Calculated properties

Q: What does rev-vdW-DF2 give for Cu(CH3C(O)CHC(CH2)O)(acac) adsorbed on Al/Cu-terminated η2-CuAl(001) (axes b < c < a) (acac: acetylacetonate)?
A: The shortest bond from adsorbate Cu to surface Cu is 2.41 Å, the shortest bond from adsorbate Cu to surface Al is 2.45 Å, the shortest bond from adsorbate C to surface Al is 2.14 Å, the shortest bond from adsorbate O to surface Al is 1.81 Å, the longest C-C bond length within the adsorbate is 1.50 Å and the longest C-O bond length within the adsorbate is 1.33 Å.